formula, system, theory, remark, result
amorphous InGaZnO4 of low density (4.75 g/cm³), "O atom (neighbours Zn at 1.98 Å (which has 4 O), In at 2.10 Å (4 O), Zn at 2.11 Å (4 O), In at 2.17 Å (5 O); 2.49 Å from the defect) at an O vacancy (charge +2; the missing O was bonded to 1 In, 1 Ga and 1 Zn; nearest metals Ga at 2.1 Å, In at 2.5 Å, Zn at 2.5 Å, In at 3.3 Å and Ga at 3.4 Å), 1 eV broadening, energy scale calibrated to ZnO's measured peak", r²SCAN with half a core hole, such values missed their lab check; a learned potential made the glass, "E_onset (O K-edge, σ = 0.25 Mb) 531.40 eV; centre of gravity of the oxygen K-edge X-ray absorption spectrum over 528–548 eV 538.59 eV; O K-edge XANES peak energy (peak 1 of 3) 534.2 eV; photon energy of O K-edge absorption peak 2 of 3 538.9 eV; O K-edge absorption peak energy (3rd of 3 peaks) 543.6 eV"
non-crystalline Ga-Zn oxide of metal composition Ga:Zn = 1:1, "O atom (neighbours Ga at 1.83 Å (which has 4 O), Zn at 1.92 Å (3 O), Zn at 1.92 Å (4 O); 2.86 Å from the defect) at an O vacancy (charge 0; the missing O was bonded to 1 Ga and 2 Zn; nearest metals Ga at 1.5 Å, Zn at 1.6 Å, Zn at 1.7 Å, Zn at 3.5 Å and Zn at 3.6 Å), spectral broadening 1 eV, measured ZnO peak used as the energy calibration standard", r²SCAN with half a core hole, such values missed their lab check; a learned potential made the glass, "E_onset (O K-edge, σ = 0.25 Mb) 531.75 eV; centre of gravity of the oxygen K-edge X-ray absorption spectrum over 528–548 eV 539.10 eV; O K-edge XANES peak energy (peak 1 of 4) 534.9 eV; photon energy of O K-edge absorption peak 2 of 4 536.8 eV; O K-edge absorption peak energy (3rd of 4 peaks) 541.1 eV; O K-edge XANES peak energy (peak 4 of 4) 544.6 eV"
non-crystalline In-Ga oxide of metal composition In:Ga = 2:1, "O atom (neighbours Ga at 1.91 Å (which has 4 O), Ga at 1.97 Å (5 O), In at 2.23 Å (5 O), In at 2.26 Å (5 O); 2.9 Å from the defect) at an O vacancy (charge +2; the missing O was bonded to 2 In and 1 Ga; nearest metals Ga at 1.8 Å, In at 2.5 Å, In at 2.6 Å, In at 2.9 Å and In at 3.4 Å), spectral broadening 1 eV, measured ZnO peak used as the energy calibration standard", r²SCAN with a full core hole, such values missed their lab check; a learned potential made the glass; includes a lasting rearrangement of the glass, "E_onset (O K-edge, σ = 0.25 Mb) 532.24 eV; centre of gravity of the oxygen K-edge X-ray absorption spectrum over 528–548 eV 538.88 eV; O K-edge XANES peak energy (peak 1 of 4) 534.6 eV; photon energy of O K-edge absorption peak 2 of 4 538.8 eV; O K-edge absorption peak energy (3rd of 4 peaks) 541.1 eV; O K-edge XANES peak energy (peak 4 of 4) 543.8 eV"
non-crystalline In-Ga oxide of metal composition In:Ga = 1:5, "mean spectrum of 8 random O atoms, defect-free, melt-quenched sample 4, broadened by 1 eV, energy scale aligned to the experimental peak of ZnO", r²SCAN with half a core hole, such values missed their lab check; a learned potential made the glass, "E_onset (O K-edge, σ = 0.25 Mb) 532.68 eV; centre of gravity of the oxygen K-edge X-ray absorption spectrum over 528–548 eV 539.38 eV; O K-edge XANES peak energy (peak 1 of 2) 535.1 eV; photon energy of O K-edge absorption peak 2 of 2 540.0 eV"
"In-Ga-Zn oxide (amorphous, 1:2:1 metal atomic ratio)", "mean spectrum of 8 random O atoms, defect-free, melt-quenched sample 8, broadened by 1 eV, energy scale aligned to the experimental peak of ZnO", r²SCAN with a full core hole, such values missed their lab check; a learned potential made the glass, "E_onset (O K-edge, σ = 0.25 Mb) 532.23 eV; centre of gravity of the oxygen K-edge X-ray absorption spectrum over 528–548 eV 538.63 eV; X-ray energy at which the O K-edge absorption has its only peak 534.4 eV"
amorphous Ga-Zn oxide (Ga:Zn = 5:1), "O atom (neighbours Ga at 1.85 Å (which has 4 O), Ga at 1.91 Å (5 O), Ga at 1.95 Å (5 O)), defect-free, quenched sample 5, 1 eV broadening, energy scale calibrated to ZnO's measured peak", LAK with a full core hole on r²SCAN geometries, such values missed their lab check; a learned potential made the glass, "E_onset (O K-edge, σ = 0.25 Mb) 532.85 eV; centre of gravity of the oxygen K-edge X-ray absorption spectrum over 528–548 eV 539.04 eV; O K-edge XANES peak energy (peak 1 of 3) 534.8 eV; photon energy of O K-edge absorption peak 2 of 3 542.7 eV; O K-edge absorption peak energy (3rd of 3 peaks) 544.6 eV"
non-crystalline In-Zn oxide of metal composition In:Zn = 5:1, "O atom (neighbours In at 2.05 Å (which has 5 O), In at 2.06 Å (5 O), In at 2.13 Å (6 O)), defect-free, melt-quenched sample 3, broadened by 1 eV, energy scale aligned to the experimental peak of ZnO", LAK with a full core hole on r²SCAN geometries, such values missed their lab check; a learned potential made the glass, "E_onset (O K-edge, σ = 0.25 Mb) 530.96 eV; centre of gravity of the oxygen K-edge X-ray absorption spectrum over 528–548 eV 538.60 eV; O K-edge XANES peak energy (peak 1 of 3) 533.1 eV; photon energy of O K-edge absorption peak 2 of 3 534.9 eV; O K-edge absorption peak energy (3rd of 3 peaks) 545.8 eV"
non-crystalline Ga-Zn oxide of metal composition Ga:Zn = 2:1, "O atom (neighbours Ga at 1.87 Å (which has 4 O), Ga at 1.94 Å (4 O), Zn at 2.06 Å (3 O), Zn at 2.07 Å (5 O); 3.0 Å from the defect) at an O vacancy (charge 0; the missing O was bonded to 2 Ga and 1 Zn; nearest metals Zn at 1.3 Å, Ga at 1.6 Å, Ga at 2.8 Å, Ga at 3.2 Å and Ga at 3.5 Å), spectral broadening 1 eV, measured ZnO peak used as the energy calibration standard", r²SCAN with half a core hole, such values missed their lab check; a learned potential made the glass; includes a lasting rearrangement of the glass, "E_onset (O K-edge, σ = 0.25 Mb) 532.77 eV; centre of gravity of the oxygen K-edge X-ray absorption spectrum over 528–548 eV 539.29 eV; O K-edge XANES peak energy (peak 1 of 3) 535.4 eV; photon energy of O K-edge absorption peak 2 of 3 537.8 eV; O K-edge absorption peak energy (3rd of 3 peaks) 540.9 eV"
"In-Ga-Zn oxide (amorphous, 3:1:1 metal atomic ratio)", "O atom (neighbours In at 2.10 Å (which has 6 O), Zn at 2.11 Å (4 O), In at 2.12 Å (5 O), In at 2.23 Å (6 O)), defect-free, melt-quenched sample 8, broadened by 1 eV, energy scale aligned to the experimental peak of ZnO", LAK with a full core hole on r²SCAN geometries, such values missed their lab check; a learned potential made the glass, "E_onset (O K-edge, σ = 0.25 Mb) 531.84 eV; centre of gravity of the oxygen K-edge X-ray absorption spectrum over 528–548 eV 538.05 eV; O K-edge XANES peak energy (peak 1 of 3) 533.8 eV; photon energy of O K-edge absorption peak 2 of 3 537.2 eV; O K-edge absorption peak energy (3rd of 3 peaks) 539.0 eV"
non-crystalline In-Zn oxide of metal composition In:Zn = 1:2, "O atom (neighbours Zn at 2.01 Å (which has 5 O), Zn at 2.03 Å (4 O), Zn at 2.12 Å (4 O), In at 2.13 Å (6 O)), defect-free, melt-quenched sample 7, broadened by 1 eV, energy scale aligned to the experimental peak of ZnO", r²SCAN with a full core hole, such values missed their lab check; a learned potential made the glass, "E_onset (O K-edge, σ = 0.25 Mb) 532.04 eV; centre of gravity of the oxygen K-edge X-ray absorption spectrum over 528–548 eV 538.37 eV; O K-edge XANES peak energy (peak 1 of 3) 534.7 eV; photon energy of O K-edge absorption peak 2 of 3 537.0 eV; O K-edge absorption peak energy (3rd of 3 peaks) 541.5 eV"